Computed values

When C on O's site in HfO2 in Pca21 (charge +1, spin 1/2, on the O site with 4 Hf at a mean 2.18 Å, about C1 symmetry, nucleus: O with 3 Hf at 2.04 to 2.15 Å, 2.72 Å from the atom with the most spin) is calculated with HSE06 (remark: the electron may be partly the host's own), the isotropic hyperfine parameter a for ¹⁷O is -10.3 MHz, the ¹⁷O dipolar hyperfine coupling T (A∥ = a_iso + 2T) is -5.25 MHz, the quadrupolar coupling constant χ of oxygen-17 is 1.68 MHz, the EFG asymmetry parameter η is 0.28, the ∫(ρ↑ − ρ↓) dV over the atom's Voronoi cell is 0.035 electrons and the spin-up minus spin-down s occupation in the atom's PAW sphere is 0.001 electrons. When interstitial Au in alpha-quartz SiO2 in P3221 (charge 0, spin 1/2, about C1 symmetry, nucleus: O with 2 Si at 1.62 to 1.63 Å, 2.65 Å from the atom with the most spin) is calculated with DD-PBE0 on HSE06 geometries (remark: this charge is never the stable one), the isotropic hyperfine parameter a for ¹⁷O is -16.6 MHz, the ¹⁷O dipolar hyperfine coupling T (A∥ = a_iso + 2T) is -2.06 MHz, the quadrupolar coupling constant χ of oxygen-17 is -5.67 MHz and the ∫(ρ↑ − ρ↓) dV over the atom's Voronoi cell is 0.019 electrons.